Within MACE-MPA-0 (machine-learned potential), chromium boride (Cr2B3) (space group Cmcm) is found to have a ΔEf of -0.44 eV per atom.
Ti2Cu2Co2ZnAl (space group P-4m2) was studied in PBEsol, where its ΔEf equals -0.32 eV per atom.
Mg4GaSn5 (space group P4/mmm) was studied in TPSS (remark: doubtful: it includes the strain energy of another functional's geometry), where its ΔEf equals -0.15 eV per atom.
Within r2SCAN+SOC, intermetallic Ru2CuAl6 (space group C2/c) is found to have a ΔEf of -0.30 eV per atom.
Within rVV10, Si6H22N2O6P2 (space group P21/c) is found to have a ΔEf of -0.55 eV per atom.
RuCo3 (space group P-6m2) was studied in OFR2, where its ΔEf equals 0.13 eV per atom.
thallium telluride (TlTe2) (space group C2/m) was studied in r²SCAN, where its ΔEf equals -0.11 eV per atom.
Within r²SCAN, Mo3Cr2 (space group P4/mmm) is found to have a ΔEf of 0.18 eV per atom.
palladium tantalum oxide (PdTa2O6) (space group P-421m) was studied in PBEsol, where its ΔEf equals -2.23 eV per atom.
yttrium arsenide (Y2As) (space group P4/nmm) was studied in r²SCAN, where its ΔEf equals -1.10 eV per atom.
Within PET-OMat-S (machine-learned potential), Mo4SiC2P (space group P-6m2) is found to have a ΔEf of -0.20 eV per atom.
Within PBEsol, sodium indium antimonide (NaInSb) (space group P1) is found to have a ΔEf of -0.24 eV per atom.
tantalum niobium selenide (TaNbSe) (space group I4mm) was studied in HSE06+D3(BJ) (remark: doubtful: it includes the strain energy of another functional's geometry), where its ΔEf equals -0.62 eV per atom.
CsFeF6 (space group R-3) was studied in PBEsol, where its ΔEf equals -2.17 eV per atom.
Within r²SCAN, gallium tin bismuth arsenide (Ga2Sn4BiAs) (space group P1) is found to have a ΔEf of 0.00 eV per atom.
Within WC, Ba5Sb2OSe (space group P4/mmm) (remark: doubtful: it includes the strain energy of another functional's geometry) is found to have a ΔEf of -1.61 eV per atom.